When LaScSe2 [R3m] is calculated with DFT (r2SCAN), the density of states at the Fermi level is 0.34 per eV per atom.